DFT results

DD-PBE0 on r²SCAN+rVV10 geometries predicts that B1 MgO with 1 of its Mg atoms replaced by Hf and 1 Mg site left vacant, in 16 formula units (most stable configuration found, cell and ions fully relaxed, I4/mmm symmetry) (remark: not checked against measurements) has a computed band gap Eg of 7.75 eV.
HSE06 hybrid DFT gives a substitutional yttrium impurity at the zirconium site paired with a substitutional yttrium impurity at the zirconium site in ordered Hf0.5Zr0.5O2 (Pc, monoclinic) (polar orthorhombic phase, Hf and Zr in alternate (001) planes, charge -1, spin 1/2, about C1 symmetry, nucleus: Zr with 7 O at 1.98 to 2.27 Å, 3.09 Å from the atom with the most spin) (remark: this charge is never the stable one; the isotropic part is numerically unsure by about 3 MHz; the isotropic part lacks core polarization) a ⁹¹Zr Fermi contact term A_iso of 2.77 MHz.